Computed values

transition-state theory on HSE06-D3(BJ)//r2SCAN+rVV10 run on amorphous Si3N4 with 4.3 NH2 and 4.3 NH per nm², reaction N-H* + Hf(MeCp)2Me(OMe) → N-Hf(MeCp)2Me* + MeOH (Hf(MeCp)2Me(OMe) = methoxo(methyl)bis(methylcyclopentadienyl)hafnium) at a full inhibitor layer of acetic acid (bound by AcOH + NH2* → C2H3O2* + NH3; 4.3 per nm²), 1.16 nm² cell, gas at 10 Pa (remark: not checked against measurements; a spectator ligand has slipped on or left its metal; its edge-sharing tetrahedra may be unusually reactive; one patch of a glass that a learned potential made; the slab has a lower form; with estimated vibrations) finished: k_B T² d ln k/dT for the reaction from the adsorbed state at 250 °C = 2.43 eV, log10(k/s⁻¹) from the adsorbed state at 250 °C = -13.6, log10 of the back-reaction rate constant in s⁻¹ at 250 °C = 10.5, log10 of the reactive uptake coefficient at 250 °C = -25.1
transition-state theory on r2SCAN+rVV10 run on amorphous HfO2 with 6.7 OH per nm², reaction O-H* + HfCp2Cl2 → O-Hf(C5H5)2Cl* + HCl (HfCp2Cl2 = dichlorobis(cyclopentadienyl)hafnium) at a full inhibitor layer of bis(dimethylamino)dimethylsilane (bound by SiMe2(NMe2)2 + H* → SiC4H12N* + C2H7N; 1.7 per nm²), less one molecule per cell,, 1.19 nm² cell, gas at 10 Pa (remark: not checked against measurements; from a constrained structure, not a true saddle; one patch of a glass that a learned potential made; with estimated vibrations) finished: k_B T² d ln k/dT for the reaction from the adsorbed state at 250 °C = 1.36 eV, log10 of the frequency factor for reaction of the adsorbed molecule in s⁻¹ at 250 °C = 13.4, log10(k/s⁻¹) from the adsorbed state at 250 °C = 0.3, log10 of the reactive uptake coefficient at 250 °C = -5.8
transition-state theory on optB88-vdW//r2SCAN+rVV10 run on amorphous SiO₂ with 4.1 OH per 100 Å² of surface, reaction [C8H11O2Si]* + Mo(CO)6 → [C8H11O2Si]Mo(CO)5* + CO at a full inhibitor layer of trimethoxy(phenyl)silane (bound by SiPh(OMe)3 + H* → SiC8H11O2* + CH4O; 2.1 per nm²), 1.45 nm² cell, gas at 10 Pa (remark: not checked against measurements; one patch of a glass that a learned potential made; the slab has a lower form; with estimated vibrations) finished: k_B T² d ln k/dT for the reaction from the adsorbed state at 250 °C = 1.21 eV, log10(k/s⁻¹) from the adsorbed state at 250 °C = 1.4, log10 of the back-reaction rate constant in s⁻¹ at 250 °C = 8.2, Arrhenius activation energy of the gaseous product's desorption step, 250 °C = 0.21 eV, log10(k_des/s⁻¹) of the gaseous product at 250 °C = 11.5, log10 of the reactive uptake coefficient at 250 °C = -8.3
transition-state theory on rev-vdW-DF2//r2SCAN+rVV10 run on clean Cu(111) surface, reaction Hf(NMe2)4 → C8H23HfN4* + H* (by C-H scission; Hf(NMe2)4 = tetrakis(dimethylamido)hafnium) at a full inhibitor layer of thiophene (bound by thiophene → C4H3S* + ½ H2; 4.7 per nm²), less one molecule per cell,, 1.48 nm² cell, gas at 10 Pa (remark: not checked against measurements; with estimated vibrations) finished: k_B T² d ln k/dT for the reaction from the adsorbed state at 250 °C = 1.23 eV, log10(k/s⁻¹) from the adsorbed state at 250 °C = -1.9, log10 of the reactive uptake coefficient at 250 °C = -15.4